- CsLiBa2I6 (R3): r2SCAN+rVV10 mean Cs Bader volume 40.8 Å^3, mean Li Bader volume 4.7 Å^3, mean Ba Bader volume 30.1 Å^3, mean I Bader volume 60.0 Å^3
- TaRh2 intermetallic (#62): DFT (r2SCAN) maximum ρλ over the transport axes 30.8 ×10⁻¹⁶ Ω m²
- Ag1 Ge1 S3 Sc1 (#62): DFT (r2SCAN) n(S 3p) per atom summed over filled states 4.7, S 3p-band center vs. VBM (occupied states) -3.03 eV
- Li2HgRhF8 (Cmmm): DFT (r2SCAN) me* along b 45 m₀
- Sr2Cu2ThSe5 (C2/m): r2SCAN+rVV10 Se 4p-band center vs. VBM (occupied states) -2.85 eV
- Tb6Mn23 intermetallic (#225): DFT (r2SCAN) average Tb Bader charge 1.23 e, average Mn Bader charge -0.31 e
- lanthanum nickel zinc antimonide (La2Ni4ZnSb3) (#115): DFT (r2SCAN) interband ε2 averaged over 800–2500 nm 26
- sodium chromium titanium selenide (Na2Cr2TiSe6) (#12): DFT (r2SCAN) effective mass of electrons along the crystallographic a axis 1.4 m₀, me* along b 1.7 m₀, electron effective mass perpendicular to the ab plane 6.6 m₀
- sodium tantalum niobium nitride (Na4TaNb3N8) (#166): r2SCAN + SOC r2SCAN band gap with spin-orbit coupling 1.31 eV
- BaLa2YRu intermetallic (#123): DFT (r2SCAN) reflectance at 450 nm 55 %, reflectance at 550 nm 53 %, reflectance at 633 nm 49 %, reflectance at 650 nm 49 %
- cobalt tin arsenide (CoSnAs) (#14): DFT (r2SCAN) formation enthalpy -0.1 eV/atom
- La4Al intermetallic (#87): DFT (r2SCAN) smallest lanthanum–lanthanum separation d_min 3.32 Å, nearest-neighbour La–Al distance 3.48 Å